According to PBEsol ΔSCF on HSE06 geometries, the mean line of the regular As atoms inside the GaAs in a stack of Al2O3/As-terminated GaAs(001) (remark: one small model of the interface) has an EB(As 3d, solid, from GaAs VBM) − EB(As 3d, AsH3 gas, from E_vac) of -7.96 eV.

At the r2SCAN ΔSCF on HSE06 geometries level, the mean line of the regular As atoms inside the Al0.25Ga0.75As in a stack of pseudomorphic Al0.25Ga0.75As/GaAs(001) (remark: one small model of the interface; the alloy is an ordered stand-in; includes this model's interface dipole) shows an EB(As 3d, solid, from GaAs VBM) − EB(As 3d, AsH3 gas, from E_vac) of -8.31 eV.

At the r2SCAN ΔSCF on HSE06 geometries level, the mean line of the regular As atoms inside the GaAs in a stack of HfO2/Ga-terminated GaAs(001) (remark: one small model of the interface) shows an EB(As 3d, solid, from GaAs VBM) − EB(As 3d, AsH3 gas, from E_vac) of -8.22 eV.

At the HSE06 ΔSCF level, the mean line of the regular As atoms inside the InAs in a stack of HfO2/In-terminated InAs(001) (remark: one small model of the interface) shows an EB(As 3d, solid, from InAs VBM) − EB(As 3d, AsH3 gas, from E_vac) of -8.63 eV.

According to PBEsol ΔSCF on HSE06 geometries, the mean line of the regular As atoms inside the InAs in a stack of Al2O3/In-terminated InAs(001) (remark: one small model of the interface) has an EB(As 3d, solid, from InAs VBM) − EB(As 3d, AsH3 gas, from E_vac) of -8.17 eV.